Calculated properties

At the DFT (r2SCAN) level, the (221) surface of Ti8C2N3 (space group C2/m) shows a work function of 3.64 eV.

At the DFT (r2SCAN) level, the (111) surface plane of alpha-Pd3Nb shows a work function of 4.47 eV.

According to DFT (r2SCAN), the (150) surface plane of CoMgSm (space group Cmcm) has a work function of 3.35 eV.

According to DFT (r2SCAN), the (10-11) surface of Nb2Ni3Ga (space group P63/mmc) has a work function of 3.98 eV.

At the DFT (r2SCAN) level, the (211) surface plane of inverse perovskite InLu3N shows a work function of 3.03 eV.

At the DFT (r2SCAN) level, the (310) surface plane of Al2Ti3O (space group P4132) shows a work function of 4.04 eV.

At the DFT (r2SCAN) level, the (013) surface of ZrTiIr (space group Pnma) shows a work function of 3.90 eV.

At the DFT (r2SCAN) level, the (010) surface plane of Ta3Zr2Ge4 (space group Pnma) shows a work function of 4.62 eV.

At the DFT (r2SCAN) level, the (100) surface of ZrSb2 (space group Pnnm) shows a work function of 4.25 eV.

At the DFT (r2SCAN) level, the (10-10) surface plane of GaNbTi (space group P63/mmc) shows a work function of 3.98 eV.

According to DFT (r2SCAN), the (10-17) surface plane of Ga2CoFe4 (space group R-3m) has a work function of 4.66 eV.

According to DFT (r2SCAN), the (11-2) surface plane of ZnZr2As (space group P21/m) has a work function of 4.00 eV.

According to DFT (r2SCAN), the (041) surface plane of AlZn2Zr2 (space group Cmmm) has a work function of 3.98 eV.

At the DFT (r2SCAN) level, the (100) surface plane of TiFeCu6Se8 (space group P-42m) shows a work function of 4.97 eV.

According to DFT (r2SCAN), the (110) surface plane of RhScSi2 (space group Pnma) has a work function of 4.13 eV.

According to r2SCAN+rVV10, the (10-1) surface of Zn3Bi4Sb2 (space group P-1) has a work function of 4.10 eV.

According to DFT (r2SCAN), the (001) surface of MnFe (space group Pmma) has a work function of 4.06 eV.

At the DFT (r2SCAN) level, the (211) surface plane of ZnAc (space group Pm-3m) shows a work function of 2.84 eV.

According to DFT (r2SCAN), the (001) surface plane of Al4MnGd (space group Pmma) has a work function of 3.56 eV.

According to r2SCAN+rVV10, the (001) surface plane of Bi3Ba6O2 (space group I4/mmm) has a work function of 3.30 eV.

At the DFT (r2SCAN) level, the (131) surface plane of MnHfB3 (space group Cmcm) (without spin polarization) shows a work function of 4.42 eV.

According to DFT (r2SCAN), the (310) surface plane of MoNb2Hf (space group Fm-3m) has a work function of 3.60 eV.

At the DFT (r2SCAN) level, the (11-22) surface plane of AlB2-type lutetium diboride shows a work function of 3.39 eV.

At the DFT (r2SCAN) level, the (01-18) surface plane of Fe9ZrHf2 (space group R-3m) shows a work function of 3.90 eV.